Simulation summary

| Compound | Space group | Case | Functional | Remark | Result |
|---|---|---|---|---|---|
| BaIrP (barium iridium phosphide) | P213, #198 | cell and coordinates from the r²SCAN meta-GGA | GGA-PBEsol | - | ρ₀λ figure of merit in the constant-mean-free-path approximation 38.1 ×10⁻¹⁶ Ω m² |
| NiSi2P3 | Imm2, #44 | geometry optimized at the r²SCAN level, axis convention a < c < b | GGA-PBEsol | - | ρ₀λ product along a (constant mean free path approximation) 18.1 ×10⁻¹⁶ Ω m²; product of bulk resistivity and electron mean free path for current along b, with constant mean free path 57.9 ×10⁻¹⁶ Ω m²; resistivity–mean free path product for transport along c, constant-λ approximation 54.0 ×10⁻¹⁶ Ω m²; ρλ (constant λ, from direction-averaged σ) 33.0 ×10⁻¹⁶ Ω m² |
| SrNi2Sb2 (strontium nickel antimonide) | I4/mmm, #139 | cell and coordinates from the r²SCAN meta-GGA | LAK | - | ρ₀λ product along a (constant mean free path approximation) 15.6 ×10⁻¹⁶ Ω m²; resistivity–mean free path product for transport along c, constant-λ approximation 12.5 ×10⁻¹⁶ Ω m²; ρλ (constant λ, from direction-averaged σ) 14.4 ×10⁻¹⁶ Ω m² |
| Na3Pt4Ge4 (sodium platinum germanide) | I-43m, #217 | cell and coordinates from the r²SCAN meta-GGA | GGA-PBEsol | - | ρ₀λ figure of merit in the constant-mean-free-path approximation 24.8 ×10⁻¹⁶ Ω m² |
| D022 Al3Ti | - | cell and coordinates from the r²SCAN meta-GGA | GGA-PBEsol | - | ρ₀λ product along a (constant mean free path approximation) 14.1 ×10⁻¹⁶ Ω m²; resistivity–mean free path product for transport along c, constant-λ approximation 15.1 ×10⁻¹⁶ Ω m²; ρλ (constant λ, from direction-averaged σ) 14.4 ×10⁻¹⁶ Ω m² |
| BaSb3 (barium antimonide) | C2/m, #12 | DFT structure at the r2SCAN level, a axis longest and c shortest | r2SCAN+SOC | without dispersion, so weakly bound layers or chains may lie too far apart | ρλ (constant λ, from direction-averaged σ) 135 ×10⁻¹⁶ Ω m² |
| Ca-Cu-Bi compound CaCuBi | P63/mmc, #194 | cell and coordinates from the r²SCAN meta-GGA | LAK | without dispersion, so weakly bound layers or chains may lie too far apart; its Fermi surface is small, so slight doping could change this greatly; it has a gap, or nearly one, in some functional, so may be no metal | ρ₀λ product along a (constant mean free path approximation) 488 ×10⁻¹⁶ Ω m²; resistivity–mean free path product for transport along c, constant-λ approximation 1750 ×10⁻¹⁶ Ω m²; ρλ (constant λ, from direction-averaged σ) 643 ×10⁻¹⁶ Ω m² |
| SrAg2Si2 (strontium silver silicide) | I4/mmm, #139 | - | HSE06 | not checked against measurements | ρ₀λ product along a (constant mean free path approximation) 17.5 ×10⁻¹⁶ Ω m²; resistivity–mean free path product for transport along c, constant-λ approximation 12.7 ×10⁻¹⁶ Ω m²; directionally averaged resistivity–mean free path product, constant-λ approximation 15.5 ×10⁻¹⁶ Ω m² |
| Pt5P2 (platinum phosphide) | C2/c, #15 | r2SCAN-optimized geometry with lattice parameters b < c < a | r2SCAN+SOC | - | ρλ (constant λ, from direction-averaged σ) 22.1 ×10⁻¹⁶ Ω m² |
| Re2C | P63/mmc | r2SCAN structure | HSE06 | - | ρ₀λ product along a (constant mean free path approximation) 16.4 ×10⁻¹⁶ Ω m²; resistivity–mean free path product for transport along c, constant-λ approximation 6.84 ×10⁻¹⁶ Ω m²; ρλ (constant λ, from direction-averaged σ) 11.2 ×10⁻¹⁶ Ω m² |
| LuPtIn | P-62m | r2SCAN structure | GGA-PBEsol | - | ρ₀λ product along a (constant mean free path approximation) 22.2 ×10⁻¹⁶ Ω m²; resistivity–mean free path product for transport along c, constant-λ approximation 9.32 ×10⁻¹⁶ Ω m²; ρλ (constant λ, from direction-averaged σ) 15.2 ×10⁻¹⁶ Ω m² |
| YNiGe2 (yttrium nickel germanide) | Cmcm, #63 | geometry optimized at the r²SCAN level, axis convention a < c < b | GGA-PBEsol | - | ρ₀λ product along a (constant mean free path approximation) 12.7 ×10⁻¹⁶ Ω m²; product of bulk resistivity and electron mean free path for current along b, with constant mean free path 22.2 ×10⁻¹⁶ Ω m²; resistivity–mean free path product for transport along c, constant-λ approximation 12.9 ×10⁻¹⁶ Ω m²; ρλ (constant λ, from direction-averaged σ) 14.9 ×10⁻¹⁶ Ω m² |